DFT results

Calculations on FeV2 in #164 with PET-OMat-S (machine-learned potential) yield an average volume per atom of 12.2 Å³/atom. Calculations on Al2AsB2N3 in #35 with MS1 yield an average volume per atom of 10.4 Å³/atom. With r2SCAN-L, we obtain for Zr3TiBi2As2 in P3m1 an average volume per atom of 22.5 Å³/atom. Calculations on AlIn3P4 in #6 with PBEsol yield an average volume per atom of 24.0 Å³/atom.